Simulation summary

* ScHf2B6 in P6/mmm: PET-OMat-S (machine-learned potential) stiffness matrix element C44 237.9 GPa, VRH Poisson's ratio 0.109, longitudinal sound velocity v_l (polycrystalline) 7.843 km/s, S-wave velocity of the polycrystalline material 5.196 km/s, Debye temperature from elastic wave velocities 786.5 K
* Al₂TiV in I4/mmm, tetragonal: PET-MAD-S 1.6 (machine-learned potential) stiffness matrix element C44 109.1 GPa, VRH Poisson's ratio 0.293
* AgCa₂In in Fm3̄m, cubic: HSE12s stiffness matrix element C44 31.98 GPa, VRH Poisson's ratio 0.276, longitudinal sound velocity v_l (polycrystalline) 3.640 km/s, S-wave velocity of the polycrystalline material 2.024 km/s, Debye temperature from elastic wave velocities 221.4 K
* Al₄Pt₂Ru in R3̄m, rhombohedral: PET-OMAD-S (machine-learned potential) stiffness matrix element C44 82.23 GPa, VRH Poisson's ratio 0.271, longitudinal sound velocity v_l (polycrystalline) 5.418 km/s, S-wave velocity of the polycrystalline material 3.039 km/s, Debye temperature from elastic wave velocities 408.7 K
* MgCdSi2P4 in I-4: PET-MAD-S 1.6 (machine-learned potential) stiffness matrix element C44 53.30 GPa, VRH Poisson's ratio 0.284, longitudinal sound velocity v_l (polycrystalline) 6.373 km/s, S-wave velocity of the polycrystalline material 3.503 km/s, Debye temperature from elastic wave velocities 420.7 K
* AgMgY₂ in Fm3̄m, cubic: N12 stiffness matrix element C44 31.13 GPa, VRH Poisson's ratio 0.314, longitudinal sound velocity v_l (polycrystalline) 3.913 km/s, S-wave velocity of the polycrystalline material 2.036 km/s, Debye temperature from elastic wave velocities 232.1 K
* In4P2AsSb in I-4: DFT (PBEsol) stiffness matrix element C44 36.32 GPa, VRH Poisson's ratio 0.293, hardness (Vickers, empirical estimate) 4.104 GPa, longitudinal sound velocity v_l (polycrystalline) 4.189 km/s, S-wave velocity of the polycrystalline material 2.268 km/s, Debye temperature from elastic wave velocities 247.6 K
* In4Al2N5P in P3m1: PET-MAD-S 1.6 (machine-learned potential) stiffness matrix element C44 45.36 GPa, VRH Poisson's ratio 0.321, hardness (Vickers, empirical estimate) 8.126 GPa, longitudinal sound velocity v_l (polycrystalline) 6.064 km/s, S-wave velocity of the polycrystalline material 3.112 km/s, Debye temperature from elastic wave velocities 418.1 K